Calculations on tetragonal Ba2SrCaNi [P4/mmm] with DFT-r2SCAN yield a volume of 45 Å³ per atom.
Calculations on trigonal Ba2PtSn6 [P-3m1] with DFT-r2SCAN yield a volume of 29 Å³ per atom.
With DFT-r2SCAN, we obtain for monoclinic La8Ru3Ir2 [C2/m] a volume of 30 Å³ per atom.
With r2SCAN+rVV10, we obtain for trigonal Cs2Sn(NH2)6 [P-3] a volume of 11 Å³ per atom.
With DFT-r2SCAN, we obtain for tetragonal YSc2Ni3 [P4/mmm] a volume of 17 Å³ per atom.
Calculations on hexagonal Mg2Cu7Al12 [P-6] with DFT-r2SCAN yield a volume of 15 Å³ per atom.
With DFT-r2SCAN, we obtain for monoclinic MnCo3As4 [P2/m] a volume of 15 Å³ per atom.
Calculations on tetragonal Y3Cu2CmO8 [P4mm] with r2SCAN+U yield a volume of 13 Å³ per atom.